DFT results

Task: estimate the mTASK result for vacancy-ordered double perovskite Rb2SeBr6.
Answer: directional harmonic mean hole mass ⟨1/mh*⟩⁻¹ 2.311 m_e

Q: What does DFT-LDA give for Ag2TlNbO4 in I-42m, no. 121?
A: The directional harmonic mean hole mass ⟨1/mh*⟩⁻¹ is 1.567 m_e.

Q: What does AK13 give for NO2 in P-1, no. 2 (at 1.5 GPa) (remark: doubtful)?
A: The directional harmonic mean hole mass ⟨1/mh*⟩⁻¹ is 2.341 m_e.

Task: estimate the GGA-PBEsol result for La3Y2ScO9 in P3m1, no. 156 (remark: doubtful).
Answer: directional harmonic mean hole mass ⟨1/mh*⟩⁻¹ 4.875 m_e

Task: estimate the rVV10 result for C18H10Br2O2S2 in P21/c.
Answer: directional harmonic mean hole mass ⟨1/mh*⟩⁻¹ 4.594 m_e

Task: estimate the r2SCAN-L result for AlSiO3 in P-31m, no. 162.
Answer: directional harmonic mean hole mass ⟨1/mh*⟩⁻¹ 0.916 m_e

Task: estimate the rev-vdW-DF2 result for B2S2O9 in C2, no. 5 (at 6 GPa).
Answer: directional harmonic mean hole mass ⟨1/mh*⟩⁻¹ 2.350 m_e

Task: estimate the r2SCAN+D3(BJ) result for SiF4 in C2/c, no. 15 (remark: doubtful: two programs disagree under rVV10).
Answer: directional harmonic mean hole mass ⟨1/mh*⟩⁻¹ 6.820 m_e

Task: estimate the r²SCAN result for NaS in Cmce (remark: doubtful: it relaxed to a cell whose proportions differ from the given one's by over 8%).
Answer: directional harmonic mean hole mass ⟨1/mh*⟩⁻¹ 1.732 m_e

Task: estimate the GGA-PBEsol result for CsMg4SbAs2 in P4/mmm, no. 123 (ε_biax = +1% in the (100) plane).
Answer: directional harmonic mean hole mass ⟨1/mh*⟩⁻¹ 1.429 m_e, strain energy per atom 0.808 meV/atom and average in-plane normal stress (+ tensile, − compressive) 0.587 GPa

Q: What does GGA-PBEsol give for RbNbCl6 in C2/m (on the lattice of RbVCl6)?
A: The directional harmonic mean hole mass ⟨1/mh*⟩⁻¹ is 1.065 m_e.

Q: What does r²SCAN give for Bi2WO6 in Aea2, no. 41 (remark: doubtful)?
A: The directional harmonic mean hole mass ⟨1/mh*⟩⁻¹ is 4.611 m_e.